First-principles data

Calculations on the reaction Sc(Me-amd)3* + H* → Sc(Me-amd)2* + HMe-amd* on Al/Sc-terminated Al3Sc(111) (HMe-amd: N,N'-dimethylacetamidine, Me-amd: N,N'-dimethylacetamidinate) with harmonic transition-state theory on rev-vdW-DF2 (remark: this method missed its lab check on barriers; the saddle is only one stage's, and another may be higher; DFT didn't follow the whole path) yield a log10 of the forward rate constant in s⁻¹ at 200 °C, per site at unit coverages of 0.1, a log10 of the forward rate constant in s⁻¹ at 300 °C, per site at unit coverages of 2.4, a log10 of the forward rate constant in s⁻¹ at 400 °C, per site at unit coverages of 4.1 and a log10 kb (s⁻¹ per site, unit coverages) at 300 °C of 5.2.
Calculations on the elementary step BHOC(CH₃)(CHC(CH₃)(O))(ads) → acac(ads) + BH(ads) on the Mo(111) surface (acac: acetylacetonate) with harmonic transition-state theory on RPBE//rev-vdW-DF2 (remark: the barrier may be too low, as DFT didn't follow the whole path) yield a log10 of the forward rate constant in s⁻¹ at 200 °C of 6.5, a log10 of the forward rate constant in s⁻¹ at 300 °C of 7.6, a log10 of the forward rate constant in s⁻¹ at 400 °C of 8.4 and a log10 kb (s⁻¹ per site, unit coverages) at 300 °C of 4.0.